Calculated properties

compound & space group & case & theory & remark & result \\
\hline
dangling bond on a Si atom with two Si-Ge bonds and one Si-O bond near the interface of a HfO$_2$/SiO$_2$ gate stack on Si$_{0.75}$Ge$_{0.25}$(001) pseudomorphically strained to Si & - & 0.4 Å into the Si0.75Ge0.25 from interface 4, the lower (001) face of Si0.75Ge0.25 against SiO2, total charge 0, reaction: Si• + HF → Si-F + H & DFT-r2SCAN & one path at one site in one model; the released atom ends up bonded, not free; an end point may not be fully relaxed; more than one step, with one saddle converged; not checked against measurements & energy of the transition state relative to the final state 2.67 eV \\
CuAl$_2$ & I4/mcm & substitutional-interstitial Ru-O pair (Ru on the Cu site), θ-type cell of 96 sites, r = 3.19 Å, 2 common host neighbours, 4 Al around O & RPBE on rescaled r2SCAN geometries & not checked against measurements; may not be converged with the k-mesh & binding energy (positive for attraction) 0.027 eV \\
amorphous InGaZnO$_4$ quenched at 3 K/ps & - & O atom (bonded to 2 In and 1 Ga; 3.10 Å from the defect) at an O vacancy holding one H (charge -1; as H on metal; the missing O was bonded to 2 In and 2 Zn; nearest metals In at 1.7 Å, Zn at 1.9 Å, In at 2.1 Å, Zn at 2.4 Å and Ga at 3.4 Å) & DFT-r2SCAN & such values missed their lab check; a learned potential made the glass; it may ionize in a larger cell; metals trap two of the electrons, and in HSE06 such forms are almost never as stable as charge +1 & ¹⁷O quadrupolar coupling constant C_Q 5.16 MHz; asymmetry η$_Q$ of the quadrupole coupling tensor 0.51 \\
hydroxylated hexagonal La2O3(0001), with 10.0 OH per nm² & - & B atom (in B2H6; bonded to 3 H, and to O of the surface) of reacted B2H6 (rearranged), coverage 0.83 per nm² & r2SCAN+rVV10 & one of several forms of this termination; the surface is metastable, as it has a lower form; other products may be lower & shortest B-H bond distance 1.23 Å; d$_{max}$(B–H) 1.41 Å; boron–oxygen bond distance to the surface 1.40 Å; z coordinate relative to the highest non-hydrogen atom of the slab without adsorbate 0.6 Å \\
H-covered (0001) surface of AlN & - & reaction GaCl(g) + H* → GaHCl* (insertion in a surface bond) at a surface Al atom, three out of four top-layer atoms carry H, 1.00 nm² simulation cell & transition-state theory on ωB97M-V//r2SCAN+rVV10 & not checked against measurements; a lower path may exist; other bonds change too & log10 r (r in s⁻¹ per free site), from the gas phase at 1 Torr and 1100 °C 0.4; log10 r (r in s⁻¹ per free site), from the gas phase at 1 Torr and 1350 °C 0.7; log10 r (r in s⁻¹ per free site), from the gas phase at 1 Torr and 1600 °C 0.9 \\
α-cristobalite SiO2(101) with 4.9 single silanols per nm² & - & Si atom (in CH5O3Si; bonded to H, O and C, and to O of the surface) of the adsorbed product of the step O-SiH2Me* + O3 → O-SiHMe(OOOH)* (earlier: SiH3Me binds at O-H and loses H as H2), coverage 0.61 per nm² & r2SCAN+rVV10 & the product may have lower forms & Si–H bond length 1.48 Å; Si–O bond length 1.67 Å; Si–C bond length 1.84 Å; silicon–oxygen bond distance to the surface 1.64 Å; z coordinate relative to the highest non-hydrogen atom of the slab without adsorbate 1.3 Å \\
a 6-atom Zn cluster on TiN(111), with a full layer of NH in the places of the next N & - & lowest form found, unreacted with the surface & r2SCAN+rVV10 & this method missed its lab check; includes a change of depth between the clusters; an idealized termination & binding energy relative to separate adsorbed clusters of 4 and 2 atoms (positive if bound) 0.89 eV; binding energy relative to separate adsorbed clusters of 3 and 3 atoms (positive if bound) 1.37 eV \\
amorphous In-Ga-Zn oxide (In:Ga:Zn = 5:1:6) & - & O atom (bonded to 3 In and 1 Zn; 3.80 Å from the defect) at interstitial H (charge +1; as a hydroxyl; nearest metals In at 2.4 Å, Zn at 2.5 Å, In at 2.6 Å, In at 2.7 Å and In at 3.0 Å) & HSE06 on r2SCAN geometries & such values missed their lab check; a learned potential made the glass & ¹⁷O quadrupolar coupling constant C_Q 3.43 MHz \\